We ran HISS on orthorhombic Ti4Nb3ZrGe4 (Amm2) (remark: doubtful: this method may have relaxed the cell to another structure than the given one) and found that its energy of mixing from NbTiGe and ZrTiGe in the I4/mmm structure is 1.906 meV/atom.